PBEsol gives TiNbWAl (space group Cmm2) a computed band gap E_g of 0.0 eV.